Simulation summary

L12 USn3 (111) surface, 5.2 Å thin film / GGA-PBEsol (remark: not the ground state; doubtful) / magnetic moment per atom 0.68 μB/atom